DFT results

PtSi2As4 (P-3); r2SCAN+rVV10; calculated bandgap: 0.87 eV
ScRh₃O₆ (P2₁/c); r²SCAN; net magnetic moment μ: 0.00 μ_B/atom
LiMnTiO₄ (P3₁21); r2SCAN+U; density ρ: 3.89 g/cm³; E_hull (compound itself excluded from the hull): 32 meV atom⁻¹
WO2 (P21/m); r2SCAN+rVV10; density ρ: 10.16 g/cm³; cohesive energy (E_coh): 6.58 eV atom⁻¹; DOS(E_F): 0.203 per eV per atom; vs experimental value: WO2 (P21/c): cohesive energy = 6.71 eV per atom (heats of formation); WO2 (monoclinic, P21/c): density = 10.82 g/cm³ (X-ray density)
Fe6Al9Ge (P4mm); r²SCAN; net magnetic moment μ: 0.00 μ_B/atom
Nb2Cu2B (C2/m); r²SCAN; density ρ: 8.33 g/cm³; E_hull (compound itself excluded from the hull): 65 meV atom⁻¹; cohesive energy (E_coh): 5.67 eV atom⁻¹; DOS(E_F): 0.39 per eV per atom
Hf2SiO6 (P-1); r²SCAN; ΔH_f: -3.52 eV atom⁻¹
CaAu₃BiF₂ (P2₁/m); the learned potential PET-MAD, at its own relaxed structure and not DFT's; volume after relaxation with a machine learning potential: 18.75 Å³ per atom; MLIP formation energy (MLIP-relaxed structures): -1.769 eV atom⁻¹; energy relative to competing phases from a machine-learning potential at its own optimized geometries: 57 meV atom⁻¹
bismuth oxide (Bi₂O₃) (Cmc2₁); r²SCAN; density ρ: 8.12 g/cm³; E_hull (compound itself excluded from the hull): 45 meV atom⁻¹; cohesive energy (E_coh): 3.83 eV atom⁻¹; vs experimental value: Bi2O3 (P21/c): cohesive energy = 1735.6 kJ/mol (298 K, enthalpy of atomisation at 298.15 K); Bi2O3 (α (bismite), P21/c): density = 9.371 g/cm³ (298 K, X-ray density)
SrFe4O7 (P63/m); r2SCAN+U; atomic volume: 12.9 Å³ per atom
RhSiSb (P1); r2SCAN+rVV10; density ρ: 7.35 g/cm³; E_hull (compound itself excluded from the hull): 116 meV atom⁻¹; cohesive energy (E_coh): 4.94 eV atom⁻¹; DOS(E_F): 0.39 per eV per atom
MnFeGa₂Rh₄O₁₂ (P6̄m2); HSE; ΔH_f: -1.37 eV atom⁻¹
Ta₂Ni₈Cu₂Zn₅Al₃ (R3m); GGA-PBEsol; calculated bandgap: 0.00 eV
Ni₃NbO₆ (P2/c); r2SCAN+U (remark: the magnetic order is undecided); maximum atomic magnetic moment μ_max: 1.71 μB; net magnetization: 0.11 T; lowest energy among non-FM spin configurations, referenced to FM: -38.2 meV per magnetic atom
LaCu₂Au₄ (Cmcm); r²SCAN; atomic volume: 18.4 Å³ per atom
Sn₃Ge₅ (P1̄); r²SCAN; atomic volume: 27.2 Å³ per atom